| compound | space group | method | result | experiment |
|---|---|---|---|---|
| CsHg2Br5 | P21/m | PBE | formation energy from the elements -0.8 eV/atom | - |
| As2O3 | F-43m | r2SCAN+D4 | volumetric mass density 5.67 g/cm³; energy above the convex hull of competing phases 535 meV/atom; density of states at the Fermi level 0.17 per eV per atom | As2O3 (phase not stated): density = 3.873 g/cm³ (273 K) |
| Ni2Al | Pnma | r²SCAN | formation energy from the elements -0.5 eV/atom | - |
| Sr8Cu4Mn3O20 | P4/mmm | r2SCAN+rVV10 | formation energy from the elements -2.2 eV/atom | - |
| Sr2NiRhO6 | P21/c | r2SCAN+U | net magnetization 0.0 Bohr magnetons per atom | - |
| ordered PbAu2Se0.5S1.5 | C2 | r2SCAN+rVV10 | net magnetization 0.0 Bohr magnetons per atom | - |
| Sb2C6AsF9 | P1 | r2SCAN+rVV10 | average volume per atom 14 Å³ per atom | - |
| Y6CoBi2 | P-62m | r²SCAN | volumetric mass density 6.63 g/cm³; atomisation energy per atom 4.33 eV/atom; density of states at the Fermi level 0.54 per eV per atom | - |